Simulation summary

When F on O's site next to Y on Al's site in α-Al2O3 (space group R-3c) (charge 0, spin 1/2, about C1 symmetry, nucleus: Al with 6 O at 1.85 to 1.98 Å, 5.41 Å from the atom with the most spin) is calculated with HSE06 (remark: this charge is never the stable one; the isotropic part lacks core polarization), the isotropic component of the aluminum-27 hyperfine interaction is 22.9 MHz and the ²⁷Al anisotropic hyperfine constant b (A∥ = a + 2b) is 1.17 MHz.

We ran PBEsol on HSE06 geometries on the Zr–N complex (Zr_{Al}–Nᵢ) in AlN (charge -1, spin 1/2, about C1 symmetry, nucleus: Al with 4 N at 1.76 to 1.91 Å, 3.36 Å from the atom with the most spin) (remark: this charge is never the stable one; the isotropic part lacks core polarization) and found that its isotropic component of the aluminum-27 hyperfine interaction is -15.1 MHz and its ²⁷Al anisotropic hyperfine constant b (A∥ = a + 2b) is 1.51 MHz.